compound  method  interface energy [J/m²]
HfSi₂ deposited on 6H-SiC (0001̄)  r2SCAN  1.69
PdSn₃ deposited on ZnSe (001)  r2SCAN  0.52
PtIn₂ deposited on AlP (001)  r2SCAN  1.12
Dy deposited on AlGaAs₂ (110)  r2SCAN  -3.36
YRh on GaN(10-10)  r2SCAN  0.04
ScSi deposited on Si (100), with S segregated at the interface  r2SCAN  0.64
C49-TiSi2 on AlAs(001)  r2SCAN  0.81
La₅Si₃ deposited on Si (100), with Al segregated at the interface  r2SCAN  0.13
TaSi₂ deposited on Ga₂AsP (110)  r2SCAN  1.50
CaMg₂ deposited on AlGaN₂ (0001̄)  r2SCAN  0.36
Ti₃Pt₅ deposited on Ge (111)  r2SCAN  0.76
BaSi deposited on β-Ga₂O₃ (001)  r2SCAN  -3.24
VPt deposited on Cd₂SeTe (110)  r2SCAN  1.18
YIr on diamond(110)  r2SCAN  3.58
NbRh deposited on ZnO (101̄0)  r2SCAN  0.72
AuPb₂ deposited on GaAs (110)  r2SCAN  0.69
CaAl2 on Si(111)  r2SCAN  0.48
Pd on AlGaAs2(110)  r2SCAN  -2.10
VIr3 on SiGe(001)  r2SCAN  0.45
Sb on diamond(001)  r2SCAN  3.92
NbB₂ deposited on O-terminated diamond (100)  r2SCAN  -3.05
GdB2 on c-BN(001)  r2SCAN  3.17
Ta₂Si deposited on GaN (0001)  r2SCAN  1.60
Os deposited on ZnO (101̄0)  r2SCAN  3.24